{"compound": "SiC", "space_group": "P63mc", "system": "Cl on C's site at the C core of the basal 30° Shockley partial, 4H polytype, Burgers vector 1/3⟨1-100⟩, line along ⟨11-20⟩, glide plane (0001), core structure: glide set, with its core atoms paired along the line, one defect per 12.3 Å of line", "method": "r²SCAN", "distance from Cl to its nearest atom (at the core, charge +1) [Å]": 2.14, "Löwdin charge of Cl (at the core, charge +1) [e]": 0.10, "distance of its best site from the core's centre (charge +1) [Å]": 0.5, "excess Voronoi volume of its best site in the clean core (charge +1) [%]": -3.6}